Simulation summary

At the r²SCAN+rVV10 level, C5H5BBrF4N (C2/c) shows a carbon 2p occupation number per atom of 2.7, a normalized first moment of the occupied C 2p projected density of states about the VBM of -4.42 eV, a hydrogen 1s occupation number per atom of 0.6, a normalized first moment of the occupied H 1s projected density of states about the VBM of -5.67 eV, a boron 2p occupation number per atom of 0.8 and a normalized first moment of the occupied B 2p projected density of states about the VBM of -5.44 eV. At the r2SCAN level, InMgSc (P-62m, No. 189) shows a scandium 3d occupation number per atom of 1.8, an occupied Sc 3d band center relative to the Fermi level of -1.47 eV, an indium 5s occupation number per atom of 1.4, an occupied In 5s band center relative to the Fermi level of -6.11 eV, an indium 5p occupation number per atom of 3.4 and an occupied In 5p band center relative to the Fermi level of -2.15 eV. At the r²SCAN+rVV10 level, C8H13I2NO (P2_1, No. 4) shows a carbon 2p occupation number per atom of 2.8, a normalized first moment of the occupied C 2p projected density of states about the VBM of -5.10 eV, a hydrogen 1s occupation number per atom of 0.7, a normalized first moment of the occupied H 1s projected density of states about the VBM of -5.69 eV, an oxygen 2p occupation number per atom of 4.6 and a normalized first moment of the occupied O 2p projected density of states about the VBM of -3.42 eV. According to r2SCAN, ordered TiGe0.125Si0.875 (P-1, No. 2) has a silicon 3p occupation number per atom of 3.0 and an occupied Si 3p band center relative to the Fermi level of -3.97 eV. According to r²SCAN+rVV10, Tl2CaSe2O6 (C2/m, No. 12) has an oxygen 2p occupation number per atom of 4.9 and a normalized first moment of the occupied O 2p projected density of states about the VBM of -2.65 eV. At the r²SCAN+rVV10 level, Bi2HgK4 (R-3m, No. 166) shows a potassium 3p occupation number per atom of 6.0, a normalized first moment of the occupied K 3p projected density of states about the VBM of -14.74 eV, a mercury 5d occupation number per atom of 9.9, a normalized first moment of the occupied Hg 5d projected density of states about the VBM of -7.06 eV, a bismuth 6s occupation number per atom of 1.8 and a normalized first moment of the occupied Bi 6s projected density of states about the VBM of -9.82 eV. According to r2SCAN, BiPd6Li (P4/mmm, No. 123) has a palladium 4d occupation number per atom of 9.4, an occupied Pd 4d band center relative to the Fermi level of -2.46 eV, a bismuth 6s occupation number per atom of 1.7, an occupied Bi 6s band center relative to the Fermi level of -11.10 eV, a bismuth 6p occupation number per atom of 2.9 and an occupied Bi 6p band center relative to the Fermi level of -4.72 eV. According to r2SCAN, Pt6MnSc5 (Immm, No. 71) has a scandium 3d occupation number per atom of 1.8, an occupied Sc 3d band center relative to the Fermi level of -3.15 eV, a manganese 3d occupation number per atom of 5.4, an occupied Mn 3d band center relative to the Fermi level of -3.59 eV, a platinum 5d occupation number per atom of 9.0 and an occupied Pt 5d band center relative to the Fermi level of -3.77 eV. At the r2SCAN level, Mo6W5Sc (Immm, No. 71) shows a scandium 3d occupation number per atom of 2.0, an occupied Sc 3d band center relative to the Fermi level of -1.76 eV, a tungsten 5d occupation number per atom of 4.8, an occupied W 5d band center relative to the Fermi level of -2.75 eV, a molybdenum 4d occupation number per atom of 5.3 and an occupied Mo 4d band center relative to the Fermi level of -2.55 eV. According to r2SCAN, AlGaBa3Si2 (Imm2, No. 44) has an aluminum 3p occupation number per atom of 2.5, an occupied Al 3p band center relative to the Fermi level of -2.69 eV, a silicon 3p occupation number per atom of 3.7 and an occupied Si 3p band center relative to the Fermi level of -1.78 eV. At the r²SCAN+U level, CoGeRuO6 (P-31c, No. 163) shows a cobalt 3d occupation number per atom of 7.1, an occupied Co 3d band center relative to the Fermi level of -3.01 eV, a germanium 4s occupation number per atom of 0.6, an occupied Ge 4s band center relative to the Fermi level of -7.87 eV, a germanium 4p occupation number per atom of 0.8 and an occupied Ge 4p band center relative to the Fermi level of -5.43 eV. At the r2SCAN level, Sn3GaAg4Ba2 (P-4m2, No. 115) shows a barium 5p occupation number per atom of 6.0, an occupied Ba 5p band center relative to the Fermi level of -13.58 eV, a silver 4d occupation number per atom of 9.8, an occupied Ag 4d band center relative to the Fermi level of -4.99 eV, a gallium 4s occupation number per atom of 1.6 and an occupied Ga 4s band center relative to the Fermi level of -5.65 eV. At the r2SCAN level, PdPtCuIn (F-43m) shows an indium 5s occupation number per atom of 1.1, an occupied In 5s band center relative to the Fermi level of -6.76 eV, an indium 5p occupation number per atom of 2.2 and an occupied In 5p band center relative to the Fermi level of -4.10 eV. At the r²SCAN+U level, SnMn2CdO6 (R3, No. 146) shows a tin 5p occupation number per atom of 0.9, a normalized first moment of the occupied Sn 5p projected density of states about the VBM of -5.01 eV, an oxygen 2p occupation number per atom of 5.1 and a normalized first moment of the occupied O 2p projected density of states about the VBM of -3.72 eV. According to r2SCAN, Sc8As3Te4Se (R-3m, No. 166) has a scandium 3d occupation number per atom of 1.9, an occupied Sc 3d band center relative to the Fermi level of -2.92 eV, an arsenic 4s occupation number per atom of 1.6, an occupied As 4s band center relative to the Fermi level of -11.67 eV, an arsenic 4p occupation number per atom of 4.1 and an occupied As 4p band center relative to the Fermi level of -3.57 eV. According to r²SCAN+rVV10, PuCe2Rb3S6 (C2/m, No. 12) has a rubidium 4p occupation number per atom of 6.0, a normalized first moment of the occupied Rb 4p projected density of states about the VBM of -11.88 eV, a cerium 5d occupation number per atom of 1.7, a cerium 4f occupation number per atom of 1.2, a normalized first moment of the occupied Ce 4f projected density of states about the VBM of -0.32 eV and a plutonium 6d occupation number per atom of 2.0. According to r²SCAN+U, FeLa2GeO6 (P-1, No. 2) has a germanium 4s occupation number per atom of 0.6, a normalized first moment of the occupied Ge 4s projected density of states about the VBM of -9.09 eV, a germanium 4p occupation number per atom of 0.9, a normalized first moment of the occupied Ge 4p projected density of states about the VBM of -6.21 eV, an oxygen 2p occupation number per atom of 4.9 and a normalized first moment of the occupied O 2p projected density of states about the VBM of -3.91 eV. At the r²SCAN+rVV10 level, C12H26Cl2N2O2 (P-1, No. 2) shows a nitrogen 2p occupation number per atom of 3.6, a normalized first moment of the occupied N 2p projected density of states about the VBM of -7.10 eV, a chlorine 3p occupation number per atom of 5.7 and a normalized first moment of the occupied Cl 3p projected density of states about the VBM of -0.50 eV. According to r2SCAN, NiNpAsN (P4/nmm, No. 129) has a neptunium 6d occupation number per atom of 1.9, an occupied Np 6d band center relative to the Fermi level of -3.97 eV, a neptunium 5f occupation number per atom of 3.9, an occupied Np 5f band center relative to the Fermi level of -1.19 eV, a nickel 3d occupation number per atom of 8.9 and an occupied Ni 3d band center relative to the Fermi level of -2.25 eV. At the r2SCAN level, BiAl2Sc5 (I4/mcm, No. 140) shows a bismuth 6p occupation number per atom of 3.9 and an occupied Bi 6p band center relative to the Fermi level of -3.38 eV. According to r²SCAN+rVV10, PSe2 (C2/m) has a phosphorus 3p occupation number per atom of 2.9, a selenium 4p occupation number per atom of 4.2 and a normalized first moment of the occupied Se 4p projected density of states about the VBM of -3.61 eV. At the r2SCAN level, RuAlBa2O6 (R-3m, No. 166) shows an oxygen 2p occupation number per atom of 5.1 and a normalized first moment of the occupied O 2p projected density of states about the VBM of -2.66 eV. At the r²SCAN+rVV10 level, C4H10BrNO (P2_1/c, No. 14) shows a carbon 2p occupation number per atom of 2.8, a normalized first moment of the occupied C 2p projected density of states about the VBM of -5.49 eV, a hydrogen 1s occupation number per atom of 0.7, a normalized first moment of the occupied H 1s projected density of states about the VBM of -5.68 eV, an oxygen 2p occupation number per atom of 4.5 and a normalized first moment of the occupied O 2p projected density of states about the VBM of -3.82 eV. According to r²SCAN+rVV10, C22H8F8 (P-1) has a carbon 2p occupation number per atom of 2.5, a normalized first moment of the occupied C 2p projected density of states about the VBM of -5.36 eV, a hydrogen 1s occupation number per atom of 0.7, a normalized first moment of the occupied H 1s projected density of states about the VBM of -6.07 eV, a fluorine 2p occupation number per atom of 5.1 and a normalized first moment of the occupied F 2p projected density of states about the VBM of -6.90 eV.